## betaII-lithium iron silicate
r²SCAN, for one domain at 0 K results
size of the longitudinal piezoelectric coefficient d along c: 12.1 pC/N

## Ga2GeTe [I-42d]
r²SCAN, for one domain at 0 K results
size of the longitudinal piezoelectric coefficient d along c: 0.0 pC/N